Simulation summary

Q: What does r²SCAN+U give for perovskite potassium vanadium trifluoride?
A: The mean spins with what they induce (V) is 3 μB.